Calculated properties

Compound; Symmetry; Functional; Remark; Result
Mo1 O7 W2; P1, #1; r²SCAN+U+rVV10; -; "max. atomic moment 1.69 μB; spontaneous magnetization 0.00 T; energy gain of the FM state over the most stable alternative spin configuration -4 meV per magnetic atom"
Sc5C3As; C2/m; r2SCAN; -; "density 4.00 g/cm3; decomposition energy (negative if stable) 43 meV/atom; cohesive energy per atom 5.92 eV atom⁻¹; electronic density of states at the Fermi level N(EF) 0.26 per eV per atom"
Ge2 Ni1 O5; P-1, #2; r²SCAN+U; -; heat of formation -1.71 eV atom⁻¹
Mo1 N8; P4/mcc, #124; r2SCAN; -; "density 2.09 g/cm3; cohesive energy per atom 4.80 eV atom⁻¹; electronic density of states at the Fermi level N(EF) 0.133 per eV per atom"
Ga1 La1 O6 Y2; Pna21, #33; r2SCAN; -; net magnetic moment μ 0.00 Bohr magnetons per atom
Ag1 Fe3 Ru3; Cm, #8; r2SCAN; the magnetic order is undecided; net magnetic moment μ 1.18 Bohr magnetons per atom
Ca1 Mn2 O12 Sr3 W2; P1, #1; r²SCAN+U; -; "max. atomic moment 4.19 μB; spontaneous magnetization 0.00 T; energy gain of the FM state over the most stable alternative spin configuration -9 meV per magnetic atom"
O2 Sc2 Sr1; P21, #4; r2SCAN; -; volume per atom 20.4 Å3/atom